DFT results

r2SCAN+rVV10 run on monoclinic KSr2PuCl8 (P2/m, #10) finished: sizes of spin moments (with spin-orbit coupling, Pu) = 4.56 μB, net spin moment (with spin-orbit coupling) = 4.86 μB per formula unit
r2SCAN+rVV10 run on Rb2PaCl6 (P-3m1) finished: sizes of spin moments (with spin-orbit coupling, Pa) = 0.85 μB, net spin moment (with spin-orbit coupling) = 0.94 μB per formula unit
r2SCAN+rVV10 run on salesite (Cu(IO3)(OH)) finished: sizes of spin moments (with spin-orbit coupling, Cu) = 0.66 μB
r2SCAN+rVV10 run on Cs3Cd2PuCl9 (P-3m1) finished: sizes of spin moments (with spin-orbit coupling, Pu) = 4.88 μB
DFT-r2SCAN run on V12Pt3As (Pmmm) finished: sizes of spin moments (with spin-orbit coupling, V) = 0.00 μB
DFT-r2SCAN run on hexagonal WCo7 (P-6m2, #187) finished: sizes of spin moments (with spin-orbit coupling, W) = 0.47 μB, net spin moment (with spin-orbit coupling) = 8.98 μB per formula unit
DFT-r2SCAN run on tetragonal Hf5Co4Cu (P4/mmm, #123) finished: sizes of spin moments (with spin-orbit coupling, Hf) = 0.19 μB, sizes of spin moments (with spin-orbit coupling, Co) = 1.46 μB, net spin moment (with spin-orbit coupling) = 3.53 μB per formula unit
r2SCAN+rVV10 run on Rb4LiNp3S8 (R-3m) finished: sizes of spin moments (with spin-orbit coupling, Np) = 3.04 μB, net spin moment (with spin-orbit coupling) = 9.59 μB per formula unit
DFT-r2SCAN run on monoclinic Na3Ce2HfS6 (C2/m, #12) finished: sizes of spin moments (with spin-orbit coupling, Ce) = 1.01 μB
r2SCAN+U run on Ba2PuHfO6 (R-3) finished: sizes of spin moments (with spin-orbit coupling, Pu) = 3.38 μB, net spin moment (with spin-orbit coupling) = 3.83 μB per formula unit
r2SCAN+rVV10 run on rhombohedral BiCrSe2 (R-3m, #166) finished: sizes of spin moments (with spin-orbit coupling, Cr) = 2.85 μB
DFT-r2SCAN run on Sr2GaIrO6 (P21/c) finished: sizes of spin moments (with spin-orbit coupling, Ir) = 0.66 μB
r2SCAN+rVV10 run on monoclinic Bi2CrSe4Cl (C2/m, #12) finished: sizes of spin moments (with spin-orbit coupling, Cr) = 2.94 μB
r2SCAN+U run on trigonal AcRhPuO6 (P312, #149) finished: sizes of spin moments (with spin-orbit coupling, Rh) = 0.16 μB, sizes of spin moments (with spin-orbit coupling, Pu) = 2.25 μB, net spin moment (with spin-orbit coupling) = 1.92 μB per formula unit
r2SCAN+rVV10 run on orthorhombic Ba2InTiTe5 (Cmc2_1, #36) finished: sizes of spin moments (with spin-orbit coupling, Ti) = 0.96 μB
r2SCAN+U+rVV10 run on Cs2TlTiBr6 (P-1) finished: sizes of spin moments (with spin-orbit coupling, Ti) = 0.89 μB, net spin moment (with spin-orbit coupling) = 1.00 μB per formula unit
r2SCAN+rVV10 run on monoclinic Tl2YNpSe4 (P2/m, #10) finished: sizes of spin moments (with spin-orbit coupling, Np) = 3.55 μB
DFT-r2SCAN run on tetragonal V2Co2Ir2ZnAl (P-4m2, #115) finished: sizes of spin moments (with spin-orbit coupling, Co) = 1.63 μB
r2SCAN+U+rVV10 run on Tl2Co3Br8 (C2/m) finished: sizes of spin moments (with spin-orbit coupling, Co) = 2.66 μB
r2SCAN+U run on cubic Sr2CrSbO6 (Fm-3m, #225) finished: sizes of spin moments (with spin-orbit coupling, Cr) = 2.41 μB
DFT-r2SCAN run on orthorhombic FeCoRhIr (Pmmm, #47) finished: sizes of spin moments (with spin-orbit coupling, Fe) = 3.27 μB, sizes of spin moments (with spin-orbit coupling, Co) = 2.14 μB
r2SCAN+rVV10 run on monoclinic Tl3GaCr2Te6 (C2/m, #12) finished: sizes of spin moments (with spin-orbit coupling, Cr) = 3.22 μB, net spin moment (with spin-orbit coupling) = 6.01 μB per formula unit
DFT-r2SCAN run on tetragonal CsOsF8 (P4/nmm, #129) finished: sizes of spin moments (with spin-orbit coupling, Os) = 0.47 μB
DFT-r2SCAN run on cubic Ba2EuCmO6 (Fm-3m, #225) finished: sizes of spin moments (with spin-orbit coupling, Eu) = 5.81 μB, sizes of spin moments (with spin-orbit coupling, Cm) = 4.89 μB, sizes of spin moments (with spin-orbit coupling, O) = 0.13 μB, net spin moment (with spin-orbit coupling) = 10.85 μB per formula unit
r2SCAN+rVV10 run on orthorhombic CsPtO2 (Cmcm, #63) finished: sizes of spin moments (with spin-orbit coupling, Pt) = 0.24 μB, sizes of spin moments (with spin-orbit coupling, O) = 0.19 μB
r2SCAN+rVV10 run on monoclinic Eu11Zn6Sb12 (C2/m, #12) finished: sizes of spin moments (with spin-orbit coupling, Eu) = 6.81 μB, net spin moment (with spin-orbit coupling) = 76.60 μB per formula unit
DFT-r2SCAN run on trigonal VWFe4 (P-3m1, #164) finished: sizes of spin moments (with spin-orbit coupling, V) = 2.08 μB, net spin moment (with spin-orbit coupling) = 7.24 μB per formula unit
r2SCAN+U run on trigonal Ca4U2O9 (P-3c1, #165) finished: sizes of spin moments (with spin-orbit coupling, U) = 0.81 μB
DFT-r2SCAN run on trigonal Ba3PdTe2O9 (P-3m1, #164) finished: sizes of spin moments (with spin-orbit coupling, Pd) = 0.95 μB
DFT-r2SCAN run on TaFeCoIn (F-43m) finished: sizes of spin moments (with spin-orbit coupling, Fe) = 1.93 μB, sizes of spin moments (with spin-orbit coupling, Co) = 1.44 μB
r2SCAN+rVV10 run on monoclinic RbPdNpSe3 (P2_1/m, #11) finished: sizes of spin moments (with spin-orbit coupling, Np) = 2.95 μB
DFT-r2SCAN run on orthorhombic NbFeRuPt (Pmmm, #47) finished: sizes of spin moments (with spin-orbit coupling, Nb) = 0.37 μB, sizes of spin moments (with spin-orbit coupling, Fe) = 2.90 μB, sizes of spin moments (with spin-orbit coupling, Ru) = 0.34 μB, net spin moment (with spin-orbit coupling) = 2.69 μB per formula unit